Calculated properties

Crystal; Space group; Case; Theory; Calculated VBM–CBM gap [eV]
hexagonal Ge1 Hg1 Se1 Te1; P-6m2, no. 187; -; HSE; 0.00
Sr3PbSe4; P4/mmm; -1% biaxial strain in the (001) plane; HSE; 1.70
rhombohedral Be1 Hg1 S4 Zn2; R3m, no. 160; -; r2SCAN+rVV10+SOC; 1.43
tetragonal BiVO4 (bismuth orthovanadate); I41/amd, no. 141; constrained to the YVO4 lattice; DD-r2SCANH; 3.71
monoclinic Cd1 Mg2 Se4 Zn1; Cm, no. 8; biaxially strained by +1% in the (010) plane; HISS; 2.90
VRuAs; F-43m; -; HSE; 1.18
tetragonal Al6 As5 P1; P-4m2, no. 115; -; SCAN+rVV10; 1.64
Sc2In2AlN5; R-3m; at 3 GPa; HSE; 2.58